First-principles data

With r²SCAN, we obtain for PtNb2Ta5 (C2/m) a reflectivity for light of wavelength 450 nm of 53 %, a reflectivity for light of wavelength 550 nm of 60 %, a reflectivity for light of wavelength 633 nm of 65 % and a reflectivity for light of wavelength 650 nm of 65 %.

Calculations on Pb4AuRb3 (Pmmn) with r²SCAN yield a linear pressure coefficient of Eg of -71.0 meV/GPa, a theoretical band-gap deformation potential dE_g/d ln V of 0.96 eV, a theoretical V(∂Eg^dir/∂V) of 2.36 eV and a bulk modulus −V(∂P/∂V) of 13.5 GPa.

Calculations on Al14Ru (P42/mnm) with r²SCAN yield a reflectivity for light of wavelength 450 nm of 79 %, a reflectivity for light of wavelength 550 nm of 80 %, a reflectivity for light of wavelength 633 nm of 81 % and a reflectivity for light of wavelength 650 nm of 81 %.

With r²SCAN, we obtain for Au5Ca2Si2 (P4/mmm) a CIELAB lightness of 82, a CIE a* of 0.00, a CIELAB b* of 0.00 and a C* value in CIELAB color space of 1.